LiAl2VN4 (P2/m)
functional: r2SCAN
formation energy: -1.08 eV/atom

Ta4WC4 (I4/m)
functional: r2SCAN
formation energy: -0.58 eV/atom